Calculated properties

Interstitial Co in Lu4Al2O9 in P21/c was studied in DFT (r2SCAN), where its binding energy (BE) of one additional Co atom equals -3.64 eV, its relaxation volume of one Co interstitial equals 7.1 Å^3 and its change in total cell magnetisation on addition of one cobalt atom equals 1 μ_B.
An interstitial cobalt atom (Co$_{\mathrm{i}}$) in Ba$_{2}$CaO$_{3}$ in P-3m1 was studied in DFT (r2SCAN) (remark: may include the filling of a band), where its binding energy (BE) of one additional Co atom equals -2.97 eV.
An interstitial cobalt atom (Co$_{\mathrm{i}}$) in Cd$_{4}$S$_{3}$Se in Pmn2$_{1}$ was studied in r2SCAN+rVV10 (remark: may include the filling of a band), where its binding energy (BE) of one additional Co atom equals -2.71 eV.
An interstitial cobalt atom (Co$_{\mathrm{i}}$) in Cu$_{4}$Si$_{4}$ThU in P4/mmm was studied in DFT (r2SCAN), where its binding energy (BE) of one additional Co atom equals -1.04 eV, its relaxation volume of one Co interstitial equals 9.2 Å^3 and its change in total cell magnetisation on addition of one cobalt atom equals 1.06 μ_B.
Within DFT (r2SCAN), an interstitial cobalt atom (Co$_{\mathrm{i}}$) in TaW$_{3}$ in Immm (remark: with the framework broken) is found to have a binding energy (BE) of one additional Co atom of -6.18 eV.
An interstitial cobalt atom (Co$_{\mathrm{i}}$) in GeIn$_{2}$N$_{4}$Zn in I-42m was studied in DFT (r2SCAN) (remark: may include the filling of a band, with the framework broken), where its binding energy (BE) of one additional Co atom equals -3.02 eV.
Within DFT (r2SCAN), an interstitial cobalt atom (Co$_{\mathrm{i}}$) in B$_{3}$Hf$_{2}$ in Cmcm (remark: with one B atom pushed out of its site, with the framework broken) is found to have a binding energy (BE) of one additional Co atom of -4.73 eV.
An interstitial cobalt atom (Co$_{\mathrm{i}}$) in HfN$_{2}$Ti in R-3m was studied in DFT (PBEsol), where its binding energy (BE) of one additional Co atom equals -4.77 eV, its relaxation volume of one Co interstitial equals 16.0 Å^3 and its change in total cell magnetisation on addition of one cobalt atom equals 0.00 μ_B.